DFT results

compound; system; theory; remark; result
reduced-density amorphous InGaZnO4 (ρ = 4.75 g cm⁻³); O atom (neighbours Zn at 1.90 Å (which has 3 O), Ga at 1.94 Å (4 O), Zn at 1.98 Å (4 O), In at 2.48 Å (6 O)), defect-free, quenched sample 2, 1 eV broadening, energy scale calibrated to ZnO's measured peak; LAK with a full core hole on r²SCAN geometries; "not checked against measurements; a learned potential made the glass"; "σ_peak (O K-edge absorption, 1st of 3 peaks) 0.90 Mb; X-ray absorption cross-section σ at the 2nd of 3 O K-edge peaks 1.13 Mb; O K-edge NEXAFS cross section at the 3rd of 3 maxima 0.35 Mb"
amorphous indium-gallium oxide (3:1 In:Ga); O atom (neighbours Ga at 1.79 Å (which has 4 O), In at 2.08 Å (5 O), In at 2.12 Å (6 O)), defect-free, quenched sample 2, 1 eV broadening, energy scale calibrated to ZnO's measured peak; r²SCAN with a full core hole; "not checked against measurements; a learned potential made the glass"; "σ_peak (O K-edge absorption, 1st of 4 peaks) 1.07 Mb; X-ray absorption cross-section σ at the 2nd of 4 O K-edge peaks 0.81 Mb; O K-edge NEXAFS cross section at the 3rd of 4 maxima 0.56 Mb; σ_abs at the 4th of 4 O K-edge maxima 0.43 Mb"